Calculated properties

perovskite-type NaTaO₃, film with +1% equibiaxial strain in the (001) plane, P21/m symmetry, axes apc ≤ bpc, monodomain, cell fully clamped, 0 K | r2SCAN+rVV10 with PBEsol's Born charges and ε∞ (remark: this method missed its lab check; the soft mode is very sensitive to the pseudopotentials) | permittivity between fields of ±1 MV/cm (normal to the film): 86.7 | polarization induced by 1 MV/cm (normal to the film): 7.58 μC/cm² | energy density stored at 1 MV/cm (normal to the film): 3.64 J/cm³
amorphous Ta2O5 with 4.7 OH per nm², reaction OH* + BuSH → SBu* + H2O (BuSH = butanethiol), 1.27 nm² cell | optB88-vdW//r2SCAN+rVV10 (remark: r2SCAN+rVV10 missed its lab check on barriers; a lower path may exist; one patch of a glass that a learned potential made; the slab has a lower form) | activation barrier (from the adsorbed state): 1.17 eV | transition-state energy (relative to the separated reactants): -0.23 eV
a shorted capacitor of wurtzite Al0.67Sc0.33N (0001) between Pt(110) electrodes, 8 cation planes thick, ordered alloy with zigzag chains of the rarer cation, fcc Pt strained to fit the film, abrupt single-domain model | r2SCAN+rVV10 (remark: not checked against measurements; the electrode is strained by up to 6.5%) | out-of-plane electric field in the film (negative if it opposes the polarization): -0.9 MV/cm
amorphous indium gallium zinc oxide (In:Ga:Zn = 1:3:2 in atomic ratio) with interstitial hydrogen, mean value over samples | r2SCAN + transition-state theory (remark: a learned potential made the glass; the activation energy is too high, to judge by measurements) | log10 of the defect's diffusivity in cm²/s (charge +1, at 100 °C): -18.7 | log10 of the defect's diffusivity in cm²/s (charge +1, at 200 °C): -15.0 | log10 of the defect's diffusivity in cm²/s (charge +1, at 300 °C): -12.6 | log10 of the defect's diffusivity in cm²/s (charge +1, at 400 °C): -10.9
gas-phase DEA reaction SF₄Br + e⁻ → SF₄⁻ + Br | B2GP-PLYP-D3(BJ)//ωB97X-D3(BJ) (remark: not checked against measurements; a species has a lower, rearranged form; the neutral has a lower form) | thermochemical threshold energy at 0 K: -2.45 eV
hydroxylated anatase TiO2(001), with 4.7 terminal OH per nm², etch step *Ti + *OH + HBr(g) → *Ti-Br + H2O(g) (HBr turning OH into H2O), 1.28 nm² cell | rev-vdW-DF2//r2SCAN+rVV10 (remark: not checked against measurements; other bonds change too) | reaction energy (from the separated reactants to the separated products, at the best site found): -0.04 eV
zinc blende AlP, Al-site Y (Y_Al), neutral charge state | hybrid DFT (HSE06) (remark: from a small supercell, whose images affect the defect strongly) | on-site force constant of Y (in any direction): 11.1 eV/Å²
one adsorbed Ir atom on a (110)-oriented W substrate compressed by 3% along both in-plane directions | transition-state theory on RPBE with r2SCAN+rVV10's prefactor (remark: not checked against measurements) | rate per path of hopping in the easiest direction (25 °C): 0.0014 s⁻¹ | rate per path of hopping in the easiest direction (100 °C): 1.4 s⁻¹ | rate per path of hopping in the easiest direction (250 °C): 3900 s⁻¹ | rate per path of hopping in the easiest direction (400 °C): 310000 s⁻¹
a free-standing (010) film of 6 cation layers cut from monoclinic (P21/c) ZrO2, with 2 HCl taken up on each face per 27 Å² cell | r2SCAN+rVV10 (remark: the same calculation in HSE06 missed its lab check; sensitive to the arrangement of H; the k-mesh can miss a band edge) | ionisation energy (from the bulk band edge, mean of both faces): 8.53 eV
substitutional hydrogen on an oxygen site (H_O) in amorphous In₂O₃, averaged over 4 sites, each with 3 In neighbours | hybrid DFT (HSE06) (remark: a learned potential made the glass; not checked against measurements; in r2SCAN it would probably ionise first at most sites) | lowest single-hop barrier (charge +1, H moves among the metals): 1.40 eV
N on O's site in amorphous In-Zn oxide (In:Zn = 1:3), at an O site originally bonded to Zn at 1.99 Å, Zn at 2.02 Å, In at 2.13 Å, In at 2.30 Å | HISS (remark: a learned potential made the glass; not checked against measurements, and a related check on crystals missed; one site in one model) | transition level below conduction band (+1/-1): 1.56 eV | transition level above valence band (+1/-1): 1.47 eV
a-InGaZnO₄ at a low density of 5.24 g/cm³, O atom (bonded to 1 In, 1 Ga and 2 Zn at 1.96 to 2.17 Å), defect-free quenched configuration #7 | HSE06 on r2SCAN geometries (remark: such values missed their lab check; a learned potential made the glass) | quadrupole coupling C_Q of ¹⁷O: -1.46 MHz